DFT results

PdPtMg3 (space group Cmcm), (010) slab, 15.9 Å film by PBEsol => calculated band gap 0.00 eV
Hf2SeTe3 (space group Pm), freestanding sheet, 1 layer by r2SCAN+D3(BJ) => calculated band gap 0.00 eV
Ga2IrBa (space group P6_3/mmc) by HSE06 => calculated band gap 0.00 eV
GaAl4N5 (space group Immm) by HSE06 => calculated band gap 4.59 eV